Relaxed structures from a DFT study of Pd on Al's site in AlN (P63mc)

They can include metastable forms, forms that only their symmetry keeps from distorting, and reference structures, such as a clean host or a free molecule. Many lattices were held, and may come from another functional. Learned potentials proposed many of the starting structures, and made any amorphous part.

A supercell with the defect (79 Al, 80 N and 1 Pd atoms, charge -3), relaxed in r2SCAN:
160
Lattice="-12.4285 0 0 6.2142 -5.3817 9.9579 -1.5536 13.4542 0" pbc="T T T"
Al -12.406 1.753 0.022
Al -9.343 1.752 0.021
Al -12.428 7.173 -0.001
Al -9.374 12.555 0.009
Al -6.214 12.565 0.005
Al -3.055 12.557 0.009
Pd -12.426 12.797 0.387
N -7.749 -0.898 1.921
N -4.661 -0.89 1.905
N -1.572 -0.895 1.922
N -9.297 1.83 1.932
N -6.212 1.792 1.895
N -3.11 1.797 1.899
N -0.025 1.832 1.935
N -10.876 4.49 1.905
N -7.753 4.493 1.893
N -4.661 4.48 1.882
N -1.565 4.497 1.899
N -9.317 7.161 1.897
N -6.208 7.177 1.882
N -3.116 7.164 1.888
N -0.002 7.175 1.902
N -10.866 9.843 1.907
N -1.563 9.844 1.906
N -7.767 9.866 1.897
N -4.662 9.87 1.896
Al -10.875 0.884 2.451
Al -7.776 0.894 2.495
Al -4.661 0.898 2.488
Al -1.546 0.896 2.496
Al -9.315 3.601 2.491
Al -6.214 3.581 2.477
Al -3.106 3.587 2.483
Al -0.007 3.602 2.497
Al -10.877 6.279 2.487
Al -7.759 6.278 2.479
Al -4.663 6.271 2.476
Al -1.558 6.283 2.484
Al -9.321 8.96 2.479
Al -6.212 8.971 2.474
Al -3.11 8.961 2.475
Al -0.001 8.98 2.492
Al -10.846 11.636 2.521
Al -1.584 11.637 2.521
Al -7.763 11.665 2.488
Al -4.665 11.667 2.488
N -10.876 -0.953 2.559
N -6.195 -1.792 4.384
N -3.125 -1.791 4.384
N -7.762 0.898 4.401
N -4.659 0.898 4.394
N -1.559 0.9 4.404
N 1.554 0.987 4.424
N -9.314 3.614 4.391
N -6.211 3.581 4.371
N -3.106 3.589 4.383
N -0.009 3.617 4.403
N -7.76 6.277 4.369
N -4.663 6.269 4.367
N -1.556 6.282 4.382
N 1.552 6.281 4.384
N -9.314 8.949 4.369
N -3.115 8.949 4.366
N -6.212 8.967 4.367
N 0 8.965 4.396
N -9.229 -1.849 4.454
N -0.092 -1.848 4.454
Al 1.554 -0.902 4.717
Al -7.745 -0.903 5
Al -4.66 -0.903 4.989
Al -1.577 -0.902 5
Al -9.32 1.812 4.982
Al -6.214 1.794 4.983
Al -3.107 1.797 4.985
Al 0.001 1.812 4.983
Al -7.758 4.488 4.974
Al -4.665 4.48 4.972
Al -1.561 4.496 4.989
Al 1.558 4.492 4.987
Al -9.314 7.171 4.973
Al -6.211 7.175 4.973
Al -3.115 7.172 4.972
Al -0.001 7.174 4.986
Al -1.571 9.845 4.996
Al 1.57 9.845 4.997
Al -7.773 9.865 4.958
Al -4.654 9.867 4.958
N -6.237 -3.586 6.829
N -3.083 -3.584 6.828
N 1.553 -0.898 6.8
N -7.755 4.472 6.849
N -4.667 4.469 6.846
N -9.324 7.182 6.848
N -6.212 7.175 6.845
N -3.104 7.182 6.847
N 0.002 -3.608 6.889
N 3.106 -3.608 6.89
N -7.751 -0.893 6.895
N -4.66 -0.908 6.89
N -1.57 -0.89 6.895
N -6.208 1.789 6.88
N -3.113 1.796 6.882
N -0.012 1.809 6.887
N 3.12 1.804 6.884
N -1.564 4.492 6.888
N 1.559 4.491 6.887
N -0.001 7.166 6.881
Al 0.016 -1.789 7.415
Al 3.092 -1.788 7.417
Al 1.555 0.879 7.412
Al -6.214 8.978 7.438
Al -6.213 -1.82 7.496
Al -3.108 -1.819 7.496
Al -7.765 0.897 7.472
Al -4.661 0.886 7.477
Al -1.557 0.899 7.472
Al -6.212 3.593 7.471
Al -3.123 3.597 7.487
Al -0.001 3.6 7.475
Al 3.123 3.599 7.483
Al -7.761 6.279 7.491
Al -4.666 6.278 7.49
Al -1.572 6.291 7.492
Al 1.571 6.291 7.49
Al -3.117 8.963 7.472
Al 0 8.961 7.477
Al 3.118 8.962 7.472
N -4.661 -4.167 9.2
N 0.008 -1.795 9.343
N 3.1 -1.79 9.345
N 1.548 0.886 9.339
N -4.463 6.147 9.273
N 4.465 6.151 9.275
N -1.543 -4.479 9.364
N 1.554 -4.477 9.374
N 4.65 -4.477 9.366
N -6.244 -1.776 9.388
N -3.077 -1.774 9.388
N -4.661 0.882 9.374
N -1.542 0.898 9.369
N 4.657 0.899 9.371
N -3.096 3.545 9.378
N -6.213 3.568 9.366
N 0.002 3.601 9.372
N 3.094 3.554 9.376
N -1.535 6.297 9.383
N 1.535 6.3 9.382
Al -0.006 -3.588 9.944
Al 3.114 -3.585 9.946
Al -1.539 -0.898 9.946
Al 1.551 -0.902 9.931
Al 4.651 -0.896 9.95
Al 0.008 1.802 9.936
Al 3.097 1.783 9.942
Al -1.569 4.5 9.949
Al 1.569 4.506 9.947
Al -4.662 -0.928 9.955
Al -3.103 1.776 9.956
Al -4.666 4.502 9.956
Al 4.666 4.504 9.955
